RuSi (Pm-3m), interstitial Ru by RPBE (remark: not checked against measurements) => effective defect formation energy in the stoichiometric compound at 300 °C 7.44 eV
vacant Ni site at the Si-terminated (101) facet of NiSi (structure type MnP), surface atoms displaced to the lowest-energy structure found in the as-cut cell by GGA-PBEsol (remark: not checked against measurements; may depend on the cell's size; this form of the face wouldn't be stable in equilibrium) => effective energy of formation at 300 °C with respect to the bulk stoichiometric crystal -0.25 eV
Zr vacancy on Al-terminated L12 Al3Zr(110), unreconstructed, termination with the lowest surface energy by RPBE (remark: not checked against measurements) => effective energy of formation at 300 °C with respect to the bulk stoichiometric crystal 1.27 eV
Al3V (I4/mmm), interstitial V, D022 structure by GGA-PBEsol (remark: not checked against measurements) => effective defect formation energy in the stoichiometric compound at 300 °C 4.76 eV
W adatom on Si-terminated W5Si3-type W5Si3(110), surface atoms displaced to the lowest-energy structure found in the as-cut cell by GGA-PBEsol (remark: not checked against measurements) => effective energy of formation at 300 °C with respect to the bulk stoichiometric crystal 2.06 eV
the Al vacancy on Al/Ta-terminated D022 Al3Ta(112), ideal cut by r²SCAN (remark: not checked against measurements; its lowest form is Ta vacancy plus Ta on Al's site) => effective energy of formation at 300 °C with respect to the bulk stoichiometric crystal 1.25 eV
rhombohedral Ca1 Si2 (R3̄m), V_Ca–V_Si complex by r²SCAN (remark: this method missed its lab check on diffusion in compounds; uses lower magnetic states in which it wasn't relaxed) => effective defect formation energy in the stoichiometric compound at 300 °C 2.17 eV
the Al vacancy on Sc-terminated C15 Al2Sc(100), ideal cut, lowest-energy termination by GGA-PBEsol (remark: not checked against measurements; its lowest form is Sc vacancy plus Sc on Al's site; this ideal face wouldn't be stable in equilibrium) => effective energy of formation at 300 °C with respect to the bulk stoichiometric crystal 0.53 eV
Al adatom on Al/Mo-terminated A15 Mo3Al(100), unreconstructed, termination with the lowest surface energy by GGA-PBEsol (remark: not checked against measurements; this ideal face wouldn't be stable in equilibrium) => effective energy of formation at 300 °C with respect to the bulk stoichiometric crystal -0.38 eV
Nb adatom on Al/Nb-terminated D022 Al3Nb(112), ideal bulk termination by GGA-PBEsol (remark: not checked against measurements; its lowest form is Nb on Al's site plus Al adatom; uses lower magnetic states in which it wasn't relaxed) => effective energy of formation at 300 °C with respect to the bulk stoichiometric crystal 2.20 eV
cubic Ni1 Si2 (Fm3̄m), point defect V_{Si} by RPBE (remark: the same calculation in r2SCAN missed its lab check on diffusion in compounds; which defect holds an off-stoichiometry is unsure) => effective defect formation energy in the stoichiometric compound at 300 °C 0.66 eV
Si_ad on Si-terminated I4/mmm Pt₂Si(001), unreconstructed, termination with the lowest surface energy by GGA-PBEsol (remark: not checked against measurements; this ideal face wouldn't be stable in equilibrium) => effective energy of formation at 300 °C with respect to the bulk stoichiometric crystal 1.91 eV
Si vacancy on Rh-terminated Pnma Rh2Si(100), unreconstructed, termination with the lowest surface energy by RPBE (remark: not checked against measurements) => effective energy of formation at 300 °C with respect to the bulk stoichiometric crystal 0.53 eV
the Si vacancy on Lu-terminated CrB-type LuSi(010), ideal cut, lowest-energy termination by RPBE (remark: not checked against measurements; uses lower magnetic states in which it wasn't relaxed; this ideal face wouldn't be stable in equilibrium) => effective energy of formation at 300 °C with respect to the bulk stoichiometric crystal 1.44 eV
Si adatom on the Si/V-terminated (0001) surface of C40 VSi₂, ideal bulk termination by GGA-PBEsol (remark: not checked against measurements; uses lower magnetic states in which it wasn't relaxed; this ideal face wouldn't be stable in equilibrium) => effective energy of formation at 300 °C with respect to the bulk stoichiometric crystal 0.28 eV
Al adatom on Au-terminated fluorite AuAl2(100), unreconstructed, termination with the lowest surface energy by GGA-PBEsol (remark: not checked against measurements; its lowest form is 2 × Al vacancy plus 3 × Al adatom; this ideal face wouldn't be stable in equilibrium) => effective energy of formation at 300 °C with respect to the bulk stoichiometric crystal -1.26 eV
the Al vacancy on Al-terminated CsCl-type ScAl(100), ideal cut, lowest-energy termination by GGA-PBEsol (remark: not checked against measurements) => effective energy of formation at 300 °C with respect to the bulk stoichiometric crystal 0.61 eV
missing aluminum atom on the D022 Al₃Ti(103) surface terminated by aluminum, unreconstructed, termination with the lowest surface energy by RPBE (remark: not checked against measurements; uses lower magnetic states in which it wasn't relaxed; this ideal face wouldn't be stable in equilibrium) => effective energy of formation at 300 °C with respect to the bulk stoichiometric crystal 0.03 eV
cubic Os1 Si1 (Pm3̄m), osmium-on-silicon-site plus silicon monovacancy pair by r²SCAN (remark: this method missed its lab check on diffusion in compounds; uses lower magnetic states in which it wasn't relaxed) => effective defect formation energy in the stoichiometric compound at 300 °C 4.91 eV
orthorhombic Al3 Ni5 (Cmmm), aluminum-on-nickel-site plus nickel monovacancy pair, axes labelled so that a is shorter than b by GGA-PBEsol (remark: the same calculation in r2SCAN missed its lab check on diffusion in compounds) => effective defect formation energy in the stoichiometric compound at 300 °C 1.38 eV
cubic Al2 Pt1 (Fm3̄m), aluminum-on-platinum-site plus platinum monovacancy pair by r²SCAN (remark: this method missed its lab check on diffusion in compounds) => effective defect formation energy in the stoichiometric compound at 300 °C 3.16 eV
Si adatom on FeB-structured HfSi(001) with mixed Hf–Si termination, unreconstructed, termination with the lowest surface energy by r²SCAN (remark: not checked against measurements; this ideal face wouldn't be stable in equilibrium) => effective energy of formation at 300 °C with respect to the bulk stoichiometric crystal -0.41 eV
orthorhombic Pd1 Si1 (Pnma), point defect V_{Si} by GGA-PBEsol (remark: the same calculation in r2SCAN missed its lab check on diffusion in compounds) => effective defect formation energy in the stoichiometric compound at 300 °C 0.95 eV
extra Al atom adsorbed on the terminating Al layer of CsCl-type RuAl(111), unreconstructed, termination with the lowest surface energy by GGA-PBEsol (remark: not checked against measurements; this ideal face wouldn't be stable in equilibrium; uses lower magnetic states in which it wasn't relaxed) => effective energy of formation at 300 °C with respect to the bulk stoichiometric crystal -0.19 eV
tetragonal Mo5 Si3 (I4/mcm), point defect Siᵢ by GGA-PBEsol (remark: not checked against measurements) => effective defect formation energy in the stoichiometric compound at 300 °C 4.74 eV
orthorhombic Si1 Zr1 (Cmcm), point defect V_{Si} by RPBE (remark: the same calculation in r2SCAN missed its lab check on diffusion in compounds) => effective defect formation energy in the stoichiometric compound at 300 °C 2.10 eV
Nb adatom on the Nb/Si-terminated (112̄0) surface of C40 NbSi₂, unreconstructed, termination with the lowest surface energy by GGA-PBEsol (remark: not checked against measurements; this ideal face wouldn't be stable in equilibrium) => effective energy of formation at 300 °C with respect to the bulk stoichiometric crystal 1.33 eV
tetragonal Al3 Hf1 (I4/mmm), V_Al–V_Hf complex, Al3Ti-type structure by RPBE (remark: the same calculation in r2SCAN missed its lab check on diffusion in compounds) => effective defect formation energy in the stoichiometric compound at 300 °C 3.44 eV
Al adatom on the Lu-terminated C15 Al₂Lu(100) surface, unreconstructed, termination with the lowest surface energy by r²SCAN (remark: not checked against measurements; uses lower magnetic states in which it wasn't relaxed; this ideal face wouldn't be stable in equilibrium) => effective energy of formation at 300 °C with respect to the bulk stoichiometric crystal 0.11 eV
tetragonal Hf2 Si1 (I4/mcm), point defect Hfᵢ by GGA-PBEsol (remark: not checked against measurements) => effective defect formation energy in the stoichiometric compound at 300 °C 7.00 eV
Ta adatom on the Si-terminated C40 TaSi₂(101̄0) surface, surface atoms displaced to the lowest-energy structure found in the as-cut cell by GGA-PBEsol (remark: not checked against measurements; its lowest form is Ta on Si's site plus Si adatom; this form of the face wouldn't be stable in equilibrium) => effective energy of formation at 300 °C with respect to the bulk stoichiometric crystal 1.55 eV
surface Al vacancy on C2/m CuAl(201̄) with Al/Cu termination, surface atoms displaced to the most stable 1×1 structure found, β = 125° setting by GGA-PBEsol (remark: not checked against measurements; its lowest form is Cu vacancy plus Cu on Al's site; this form of the face wouldn't be stable in equilibrium) => effective energy of formation at 300 °C with respect to the bulk stoichiometric crystal 0.22 eV